{"formula": "model SiOCH: methylated a-SiO2, 2.8 Si-CH3 nm⁻², 1.4 OH nm⁻²", "case": "reaction O-H* + Ru(C6H6)(chd) → O-Ru(C6H6)(chd·H)* (Ru(C6H6)(chd) = (benzene)(1,3-cyclohexadiene)ruthenium) at a full inhibitor layer of acetic acid (bound by AcOH + OH* → C2H3O2* + H2O; 0.7 per nm²), 1.45 nm² surface unit cell, gas-phase pressure of 10 Pa", "xc": "transition-state theory on r²SCAN+rVV10", "remark": "not checked against measurements; a spectator ligand has slipped on or left its metal; from a constrained structure, not a true saddle; one patch of a glass that a learned potential made; the slab may have a lower form; with estimated vibrations", "Arrhenius activation energy of the reaction from the adsorbed state at 250 °C [eV]": 2.14, "base-10 logarithm of the Arrhenius A factor for reaction from the adsorbed precursor state in s⁻¹ at 250 °C": 11.5, "lg(k/s⁻¹) for the reaction starting from the adsorbed state, 250 °C": -9.1, "log10(k_−1/s⁻¹) for the reverse step at 250 °C": 5.0, "log10 of the site-normalised forward rate (s⁻¹) at 250 °C, reverse step neglected": -18.1}
{"formula": "amorphous Si3N4, surface groups: 4.3 NH2/nm² + 4.3 NH/nm²", "case": "reaction [CHO2]* + Mo(CO)6 → [CHO2]Mo(CO)5* + CO at a full inhibitor layer of HCOOH (bound by HCOOH + NH2* → CHO2* + NH3; 4.3 per nm²), 1.16 nm² surface unit cell, gas-phase pressure of 10 Pa", "xc": "transition-state theory on ωB97M-V//r²SCAN+rVV10", "remark": "not checked against measurements; an unconfirmed saddle; its edge-sharing tetrahedra may be unusually reactive; one patch of a glass that a learned potential made; the slab has a lower form; with estimated vibrations", "Arrhenius activation energy of the reaction from the adsorbed state at 250 °C [eV]": 1.35, "lg(k/s⁻¹) for the reaction starting from the adsorbed state, 250 °C": 0.0, "log10(k_−1/s⁻¹) for the reverse step at 250 °C": 6.8, "log10 of the reactive sticking coefficient at 250 °C": -11.6}
{"formula": "a-TiO2 with a surface OH coverage of 4.1 per nm²", "case": "reaction O-[C3H9Si]* + Ti(NMe2)4 → O-Ti(NMe2)3* + [C3H9Si]NMe2 (Ti(NMe2)4 = tetrakis(dimethylamido)titanium) at a full inhibitor layer of (dimethylamino)trimethylsilane (bound by SiMe3(NMe2) + H* → SiC3H9* + C2H7N; 3.4 per nm²), 1.46 nm² surface unit cell, gas-phase pressure of 10 Pa", "xc": "transition-state theory on HSE06-D3(BJ)//r²SCAN+rVV10", "remark": "not checked against measurements; an unconfirmed saddle; one patch of a glass that a learned potential made; with estimated vibrations", "Arrhenius activation energy of the reaction from the adsorbed state at 250 °C [eV]": 2.46, "lg(k/s⁻¹) for the reaction starting from the adsorbed state, 250 °C": -16.1, "log10(k_−1/s⁻¹) for the reverse step at 250 °C": 0.9, "log10 of the reactive sticking coefficient at 250 °C": -29.2}
{"formula": "bare (100) face of TiN", "case": "reaction MoCp2H2 → MoH2(C5H5)* + C5H5* (MoCp2H2 = bis(cyclopentadienyl)dihydridomolybdenum), 1.16 nm² surface unit cell, gas-phase pressure of 10 Pa", "xc": "transition-state theory on rev-vdW-DF2//r²SCAN+rVV10", "remark": "this method missed its lab check on sticking probabilities; a higher saddle may lie on the way; crowded by its periodic images; the adsorbed molecule has a nearly broken bond", "Arrhenius activation energy of the reaction from the adsorbed state at 250 °C [eV]": 0.13, "lg(k/s⁻¹) for the reaction starting from the adsorbed state, 250 °C": 11.9, "log10 of the site-normalised forward rate (s⁻¹) at 250 °C, reverse step neglected": 4.2}
{"formula": "silicon (100)-(2×1) surface in which every dimer carries one OH group and one hydrogen atom (OH always on the same side of the row)", "case": "reaction OH* + aniline → NHPh* + H2O, 1.18 nm² surface unit cell, gas-phase pressure of 10 Pa", "xc": "transition-state theory on optB88-vdW//r²SCAN+rVV10", "remark": "r2SCAN+rVV10 missed its lab check on sticking probabilities; with estimated vibrations", "Arrhenius activation energy of the reaction from the adsorbed state at 250 °C [eV]": 1.46, "lg(k/s⁻¹) for the reaction starting from the adsorbed state, 250 °C": -2.0, "log10(k_−1/s⁻¹) for the reverse step at 250 °C": 2.6, "log10 of the reactive sticking coefficient at 250 °C": -12.4}
{"formula": "Ru(0001) (clean surface)", "case": "reaction Ru(EtCp)2 → C14H17Ru* + H* (by C-H scission; Ru(EtCp)2 = bis(ethylcyclopentadienyl)ruthenium) at a full inhibitor layer of HCOOH (bound by HCOOH → CHO2* + ½ H2; 7.6 per nm²), 1.57 nm² surface unit cell, gas-phase pressure of 10 Pa", "xc": "transition-state theory on rev-vdW-DF2//r²SCAN+rVV10", "remark": "not checked against measurements; from a constrained structure, not a true saddle; with estimated vibrations", "Arrhenius activation energy of the reaction from the adsorbed state at 250 °C [eV]": 3.08, "lg(k/s⁻¹) for the reaction starting from the adsorbed state, 250 °C": -16.8, "log10 of the reactive sticking coefficient at 250 °C": -28.8}
{"formula": "a-Al2O3 with a surface OH coverage of 7.2 per nm²", "case": "reaction [C4H10O3P]* + Mo(cht)(CO)3 → [C4H10O3P]Mo(cht)(CO)2* + CO (Mo(cht)(CO)3 = tricarbonyl(cycloheptatriene)molybdenum) at a full inhibitor layer of butylphosphonic acid (bound by BuPO3H2 + OH* → PC4H10O3* + H2O; 5.4 per nm²), less one molecule per cell,, 1.11 nm² surface unit cell, gas-phase pressure of 10 Pa", "xc": "transition-state theory on optB88-vdW//r²SCAN+rVV10", "remark": "not checked against measurements; an unconfirmed saddle; one patch of a glass that a learned potential made; the reference layer relaxed to a lower form; the slab has a lower form; with estimated vibrations", "Arrhenius activation energy of the reaction from the adsorbed state at 250 °C [eV]": 2.21, "lg(k/s⁻¹) for the reaction starting from the adsorbed state, 250 °C": -9.5, "log10(k_−1/s⁻¹) for the reverse step at 250 °C": 11.5, "log10 of the reactive sticking coefficient at 250 °C": -19.3}
{"formula": "Cu(111) (clean surface)", "case": "reaction Hf(NMe2)4 → C8H23HfN4* + H* (by C-H scission; Hf(NMe2)4 = tetrakis(dimethylamido)hafnium) at a full inhibitor layer of hexanethiol (bound by HexSH → C6H13S* + ½ H2; 6.1 per nm²), less one molecule per cell,, 1.48 nm² surface unit cell, gas-phase pressure of 10 Pa", "xc": "transition-state theory on optB88-vdW//r²SCAN+rVV10", "remark": "not checked against measurements; a structure isn't fully relaxed; a surface atom is drawn up, over an unknown barrier; from a constrained structure, not a true saddle; includes a rearrangement of the surface; the inhibitors move aside, over an unknown barrier; with estimated vibrations", "Arrhenius activation energy of the reaction from the adsorbed state at 250 °C [eV]": 2.77, "lg(k/s⁻¹) for the reaction starting from the adsorbed state, 250 °C": -16.8, "log10 of the reactive sticking coefficient at 250 °C": -29.1}
{"formula": "a-HfO2 with a surface OH coverage of 6.7 per nm²", "case": "reaction O-H* + Hf(OtBu)4 → O-Hf(OtBu)3* + tBuOH (Hf(OtBu)4 = tetrakis(tert-butoxo)hafnium) at a full inhibitor layer of (dimethylamino)trimethylsilane (bound by SiMe3(NMe2) + H* → SiC3H9* + C2H7N; 2.5 per nm²), 1.19 nm² surface unit cell, gas-phase pressure of 10 Pa", "xc": "transition-state theory on optB88-vdW//r²SCAN+rVV10", "remark": "not checked against measurements; a surface atom is drawn up, over an unknown barrier; crowded by its periodic images; from a constrained structure, not a true saddle; one patch of a glass that a learned potential made; the top may be a constrained point on the way into the layer; with estimated vibrations", "Arrhenius activation energy of the reaction from the adsorbed state at 250 °C [eV]": 1.24, "lg(k/s⁻¹) for the reaction starting from the adsorbed state, 250 °C": -3.2}
{"formula": "bare W(110)", "case": "reaction Ru(tmm)(CO)3 → C7H5O3Ru* + H* (by C-H scission; Ru(tmm)(CO)3 = tricarbonyl(trimethylenemethane)ruthenium) at a full inhibitor layer of 3-hexyne (bound by hexyne → C6H9* + ½ H2; 3.4 per nm²), less one molecule per cell,, 1.48 nm² cell, gas at 10 Pa", "xc": "transition-state theory on optB88-vdW//r²SCAN+rVV10", "remark": "not checked against measurements; with estimated vibrations", "Arrhenius activation energy of the reaction from the adsorbed state at 250 °C [eV]": 0.89, "lg(k/s⁻¹) for the reaction starting from the adsorbed state, 250 °C": 4.5, "log10(k_−1/s⁻¹) for the reverse step at 250 °C": 5.2, "log10 of the reactive sticking coefficient at 250 °C": -5.5}